Simulation summary

PBEsol ΔSCF on r2SCAN+rVV10 geometries gives a surface O atom (bonded to 2 Hf, and to Mo of the adsorbate; 0.1 Å below the adsorbate-free surface's top heavy atom; O-Hf 2.16 to 2.19 Å, O-adsorbate Mo 1.92 Å) beside the adsorbed product of the step O-H* + O-MoO2Cl* → (O)2MoO2* + HCl (earlier: MoO2Cl2 binds at O-H and loses Cl as HCl) on hydroxylated (001) surface of monoclinic HfO₂ with 7.6 bridging OH groups per nm² (surface coverage 0.95 nm⁻²) (remark: its lab check passed, but had no case like this; the product may have lower forms) a core-level O 1s binding energy (from the vacuum level of the adsorbate-free surface, calibrated to one measured line) of 536.34 eV and a core-level O 1s binding-energy shift (relative to the substrate's own line) of 0.94 eV.
PBEsol ΔSCF on r2SCAN+rVV10 geometries predicts that a surface O atom (bonded to Zn, and to Si of the adsorbate; accepting an H bond from O; 0.6 Å above the adsorbate-free surface's top heavy atom) beside reacted SiH2I2 (split into SiH2 (on O) and 2 × I (on Zn)) on hydroxylated wurtzite ZnO(0001) with a bridging OH density of 5.6 × 10¹⁴ cm⁻² (surface coverage 0.92 nm⁻²) (remark: its lab check passed, but had no case like this; the slab has an unscreened polarization field; the slab's own field lowers the top's lines by roughly 0.2 eV against the substrate's; other products may be lower) has a core-level O 1s binding energy (from the vacuum level of the adsorbate-free surface, calibrated to one measured line) of 533.89 eV and a core-level O 1s binding-energy shift (relative to the substrate's own line) of 0.36 eV.
HSE06 ΔSCF on r2SCAN+rVV10 geometries gives an O atom (in CH3AlClO3; bonded to O and C; accepting an H bond from O) of the adsorbed product of the step O-AlMeCl* + O3 → O-AlCl(CH2-OOOH)* (earlier: AlMe2Cl monomer binds at O-H and loses Me as CH4) on hydroxylated α-Al2O3(0001), with 15.3 bridging OH per nm² (coverage 0.73 per nm²) (remark: its lab check passed, but had no case like this; the product may have lower forms) a core-level O 1s binding energy (from the vacuum level of the adsorbate-free surface, calibrated to one measured line) of 537.60 eV and a core-level O 1s binding-energy shift (relative to the substrate's own line) of 3.45 eV.
r2SCAN ΔSCF on r2SCAN+rVV10 geometries predicts that a surface O atom (bonded to H and Si, and to La of the adsorbate; level with the adsorbate-free surface's top heavy atom) beside the adsorbed product of the step O-La(C5H5)2* + O3 → O-La(C5H5)(C5H5O3)* (earlier: LaCp3 binds at O-H and loses Cp as CpH) on α-cristobalite SiO₂(101) with 4.9 Q³ silanols/nm² (surface coverage 0.61 nm⁻²) (remark: its lab check passed, but had no case like this; the product may have lower forms) has a core-level O 1s binding energy (from the vacuum level of the adsorbate-free surface, calibrated to one measured line) of 539.12 eV, a core-level O 1s binding-energy shift (relative to the substrate's own line) of 1.15 eV, an initial-state part of the O 1s shift (relative to the substrate's own line) of 0.87 eV and a final-state (screening) part of the O 1s shift (relative to the substrate's own line) of 0.28 eV.
r2SCAN ΔSCF on r2SCAN+rVV10 geometries gives an O atom (bonded to C, and to Cu of the surface; accepting an H bond from O) of intact adsorbed 2,2,6,6-tetramethyl-3,5-heptanedione (enol) on adsorbate-free Cu(111) (surface coverage 0.67 nm⁻²) (remark: its lab check passed, but had no case like this) a core-level O 1s binding energy (from the Fermi level, calibrated to one measured line) of 531.35 eV.
HSE06 ΔSCF on r2SCAN+rVV10 geometries gives a surface O atom (bonded to 4 Ga; 1.6 Å below the adsorbate-free surface's top heavy atom) beside reacted AsH3 (split into AsH2 (on Ga) and H (on O)) on clean β-Ga₂O₃(010) surface (surface coverage 0.73 nm⁻²) (remark: its lab check passed, but had no case like this; the surface is metastable, as it has a lower form; other products may be lower) a core-level O 1s binding energy (from the vacuum level of the adsorbate-free surface, calibrated to one measured line) of 536.78 eV and a core-level O 1s binding-energy shift (relative to the substrate's own line) of 0.48 eV.